Computed values

crystal & space group & system & theory & lowest optical-branch frequency at the BZ center (negative for an imaginary mode) [cm^-1] \\
\hline
CsCl-type RuAl & - & under +1.5% shear between [001] and [110] & r2SCAN meta-GGA & 313.5 \\
Al1 Mn1 Os1 & P4/nmm & - & DFT (PBEsol) & 124.0 \\
Cd3 Ir2 & P$\bar{3}$m1 & - & r2SCAN meta-GGA & 73.99 \\
Al1 Nb2 V3 & R$\bar{3}$m & biaxial ε$_{∥}$ = -1.2%, (11$\bar{2}$0) plane & PET-OMAD-S (machine-learned potential) & 126.5 \\